DFT results

When HfTi3N4 (Cmmm) is calculated with r2SCAN+rVV10, the density is 7.84 g/cm³, the energy above competing phases is 32 meV/atom, the cohesive energy is 7.07 eV/atom and the states at Fermi level is 0.41 per eV per atom.
When Ca15Cu16VO32 (Fmm2) is calculated with r2SCAN+U, the density is 4.85 g/cm³, the energy above competing phases is 61 meV/atom and the states at Fermi level is 0.08 per eV per atom.
We ran r2SCAN+rVV10 on ZnGaPS (Pmm2) and found that its density is 4.14 g/cm³ and its cohesive energy is 3.49 eV/atom.
We ran DFT (r2SCAN) on Ta16GeC8As7 (P-6m2) and found that its density is 13.13 g/cm³, its energy above competing phases is 4 meV/atom, its cohesive energy is 7.28 eV/atom and its states at Fermi level is 0.29 per eV per atom.
We ran r2SCAN+rVV10 on AgPS3 (C2/m) and found that its density is 3.72 g/cm³, its energy above competing phases is -1 meV/atom and its cohesive energy is 3.43 eV/atom.
We ran r2SCAN+rVV10 on Sr2Ta2O7 (Cmcm) and found that its density is 7.05 g/cm³, its energy above competing phases is -3 meV/atom and its cohesive energy is 7.03 eV/atom.
We ran r2SCAN+rVV10 on Mg4CdTe5 (P3m1) and found that its density is 4.18 g/cm³, its energy above competing phases is 2 meV/atom and its cohesive energy is 3.02 eV/atom.
When Zr4NbGa3 (I4/mcm) is calculated with DFT (r2SCAN), the density is 7.17 g/cm³, the energy above competing phases is 1 meV/atom, the cohesive energy is 5.29 eV/atom and the states at Fermi level is 0.64 per eV per atom.
We ran DFT (r2SCAN) on Sr3BiO6 (R-3) and found that its density is 5.40 g/cm³, its energy above competing phases is 91 meV/atom, its cohesive energy is 4.65 eV/atom and its states at Fermi level is 0.70 per eV per atom.
We ran hybrid DFT (HSE06) on Ho3CuSnS7 (P6_3) and found that its density is 5.94 g/cm³ and its energy above competing phases is 24 meV/atom. In the lab, it shows a density of 6.01 g/cm³ (hexagonal, X-ray density).
We ran DFT (r2SCAN) on Li3NbS4 (P-43m) and found that its density is 1.79 g/cm³, its energy above competing phases is 53 meV/atom and its cohesive energy is 4.16 eV/atom. In the lab, Li3NbS4 (rock salt) shows a density of 2.92 g/cm³ (powder, mechanochemically prepared, may contain amorphous phase, gas pycnometry).
We ran DFT (r2SCAN) on Ag4In (Pnma) and found that its density is 10.02 g/cm³, its energy above competing phases is 1 meV/atom, its cohesive energy is 2.82 eV/atom and its states at Fermi level is 0.28 per eV per atom.
When Fe2Co3Ge (P-3m1) is calculated with DFT (r2SCAN), the density is 8.63 g/cm³, the energy above competing phases is 5 meV/atom, the cohesive energy is 4.76 eV/atom and the states at Fermi level is 0.17 per eV per atom.
We ran DFT (r2SCAN) on Zr36B (P-3m1) (no spin) and found that its density is 6.38 g/cm³, its cohesive energy is 5.71 eV/atom and its states at Fermi level is 0.742 per eV per atom.
We ran DFT (r2SCAN) on LaPdGe (P6_3/mmc) and found that its density is 7.60 g/cm³, its cohesive energy is 4.96 eV/atom and its states at Fermi level is 0.986 per eV per atom.
When Hf6BeBi2 (P-62m) is calculated with DFT (r2SCAN), the density is 13.02 g/cm³, the energy above competing phases is -87 meV/atom, the cohesive energy is 5.43 eV/atom and the states at Fermi level is 0.40 per eV per atom.
When CaZr(BO3)2 (R-3) is calculated with r2SCAN+rVV10, the density is 3.68 g/cm³, the energy above competing phases is 15 meV/atom and the cohesive energy is 7.00 eV/atom.
When Mo24IrSi7 (Im-3) is calculated with DFT (r2SCAN), the density is 9.52 g/cm³, the energy above competing phases is 14 meV/atom, the cohesive energy is 5.76 eV/atom and the states at Fermi level is 0.45 per eV per atom.
When CsAg3S2 (C2/m) is calculated with DFT (r2SCAN), the density is 5.89 g/cm³, the energy above competing phases is 21 meV/atom and the cohesive energy is 3.04 eV/atom.
We ran DFT (r2SCAN) on Ti2NbO6 (P-31m) and found that its density is 4.93 g/cm³, its energy above competing phases is 52 meV/atom, its cohesive energy is 6.73 eV/atom and its states at Fermi level is 0.52 per eV per atom.
We ran r2SCAN+rVV10 on KPb15Se16 (Im-3m) and found that its density is 7.92 g/cm³, its energy above competing phases is 9 meV/atom, its cohesive energy is 3.52 eV/atom and its states at Fermi level is 0.31 per eV per atom.
When CsI (Fm-3m) is calculated with r2SCAN+rVV10, the density is 3.82 g/cm³, the energy above competing phases is 41 meV/atom and the cohesive energy is 2.88 eV/atom. Measurements on CsI (Pm-3m) find a density of 4.51 g/cm³ (298 K, unactivated) and a cohesive energy of 2.68 eV per atom.
We ran r2SCAN+rVV10 on alpha-SnS and found that its density is 5.10 g/cm³, its energy above competing phases is -87 meV/atom and its cohesive energy is 3.79 eV/atom. Experiment gives it a density of 5.22 g/cm³ (orthorhombic, 298 K) and a cohesive energy of 682 kJ/mol (heats of formation).
We ran hybrid DFT (HSE06) on Ag7Zn(P2O7)4 (C2) and found that its density is 4.54 g/cm³ and its energy above competing phases is 57 meV/atom.